DFT results

| compound | space group | case | theory | remark | result |
|---|---|---|---|---|---|
| the aqueous equilibrium [Fe(NO3)(H2O)5]²⁺ + NO3⁻ ⇌ [Fe(NO3)2(H2O)4]⁺ + H2O | - | ligand, in any protonation state: nitrate | r²SCAN-D4/SMD//B3LYP-D4 with no outer waters | the same calculation in ωB97M-V/SMD missed its lab check; the method's mean absolute error on like measurements is 8.8 log units | log10 of the binding constant at 25 °C 2.5 |
| beta-gallium oxide | - | gallium-site vacancy, 4-coordinate Ga site, mean Ga–O bond length 1.84 Å, spin-only moments 1 μB (charge -2) and 0 μB (charge -3), charge -2 in a higher-lying local minimum | DD-r²SCAN | one charge is never the lowest (negative U); such values missed their lab check | vertical emission energy if radiative (electron capture at charge -2) 1.41 eV; vertical photoionization energy (electron release from charge -3) 4.17 eV |
| In dopant on the Ga sublattice at the (10-10)-plane 180° domain wall in wurtzite GaN | - | zigzag-type IDB*, defect charge state 0, defect coverage of one per 99 Å² of wall | HSE06 on r²SCAN+rVV10 geometries | not checked against measurements | binding energy to the wall (positive if they attract) 0.007 eV; size of its energy difference between the two domains 0.000 eV |
| rutile TiO2 codoped with 4 In_Ti and 4 Ta_Ti per 8 f.u. | - | zero-stress geometry in P-421m, lowest-energy atomic arrangement found, directions of the perfect rutile cell, taking a ≤ b | PBEsol on r²SCAN+rVV10 geometries | not checked against measurements | mean Born effective charge of In along a 3.34 e; mean Born effective charge of In along b 3.34 e; mean Born effective charge of In along c 4.39 e; mean Born effective charge of Ta along a 7.32 e; mean Born effective charge of Ta along b 7.32 e; mean Born effective charge of Ta along c 7.13 e |
| copper | Fm-3m, cubic | substitutional Ag-F pair (both on Cu sites), 108-atom host supercell | RPBE on rescaled r²SCAN geometries | not checked against measurements; only an order of magnitude, with no vibrational entropy | log10 of the equilibrium pairing constant (the pairs' concentration over the product of the lone atoms', all per host atom, in dilute solution at 100 °C) 2.1; log10 of the equilibrium pairing constant (the pairs' concentration over the product of the lone atoms', all per host atom, in dilute solution at 400 °C) 1.3 |
| rock salt-type AlN:Lu (4.17% of cations) | - | zero pressure, one Al46Lu2N48 SQS | HSE06 on r²SCAN+rVV10 geometries | the same calculation in r2SCAN+rVV10 missed its lab check | energy relative to the wurtzite phase 305.9 meV per formula unit |
| H_O defect in an MIM stack of orthorhombic Hf0.5Zr0.5O2 between W(001) electrodes | - | N = 7.5×10¹³ cm⁻², 1.9 Å from the electrode's outermost plane at interface 1, site with 2 Hf and 1 W bonds | r2SCAN | one site in one model; not checked against measurements | formation energy at the electrode's Fermi level (against H2 molecules and O2 molecules) 4.47 eV |
| the gas-phase dissociative electron attachment e⁻ + GeMe2I → GeMe2 + I⁻ | - | - | CCSD(T)//ωB97X-D3(BJ) | not checked against measurements; a structure keeps a stray imaginary mode | thermochemical threshold energy at 0 K -1.10 eV |
| the reaction Rh(CH2CHCH2)(CH2CHCH)* → Rh(CH2CHCH2)* + CH2CHCH* on Rh(111) | - | - | rev-vdW-DF2 | this method puts whole depositions too far uphill | reaction energy (each species adsorbed separately) 0.38 eV |
| interstitial H at the Σ3 (111)[1-10] STGB in CsCl-structured NiAl | - | 7.04 at/nm² of solute | r²SCAN + Landauer transport | this method missed its lab check on pure metals' clean boundaries; may not be converged | specific resistance added to the clean boundary's 0.082 fΩ m²; specific resistance 0.782 fΩ m²; mean electron reflection probability 45.8 %; Landauer conductance per area 0.5856 ×10¹⁵ S/m² |
| polar Pca2₁ phase of HfO2 with 12.5 cat.% Ce | - | (001) layer biaxially strained by +2%, one Hf28Ce4O64 quasirandom cell, no configurational averaging | r²SCAN+rVV10 | not checked against measurements | lattice constant a 5.378 Å; lattice constant b 5.174 Å; lattice constant c 5.043 Å |
| gaseous Zr(CH2SiMe3)Cl3 | - | name: trichloro(trimethylsilylmethyl)zirconium | ωB97M-V//ωB97X-D3(BJ) | - | Zr 4d share of the extra electron's orbital in the relaxed anion 74 %; Cl 3p share of the extra electron's orbital in the relaxed anion 10 %; Zr 5s share of the extra electron's orbital in the relaxed anion 7 %; share of the extra electron's orbital in the relaxed anion that lies outside the free atoms' occupied shells 7 %; root-mean-square radius of the extra electron's orbital in the relaxed anion 1.7 Å |